Ir6CuGa5 (Cmmm) by r2SCAN -> avg. Bader charge (Ir) -0.81 e, avg. Bader charge (Cu) 0.35 e, avg. Bader charge (Ga) 0.91 e